Q: What does r²SCAN give for Sc2RuIr in Fm-3m?
A: The compression modulus is 167 GPa.

Q: What does PET-OMAD-S (machine-learned potential) give for Ag3BrI2 in Imm2?
A: The compression modulus is 32 GPa.

Q: What does MACE-MPA-0 (machine-learned potential) give for AlHfTaO6 in P42nm?
A: The compression modulus is 202 GPa.

Q: What does MACE-MPA-0 (machine-learned potential) give for HfTa2Si2 in P4/mbm?
A: The compression modulus is 184 GPa.